DFT results

- PaDyO$_{4}$ [P4/mmm]: r2SCAN energy of formation -4.04 eV per atom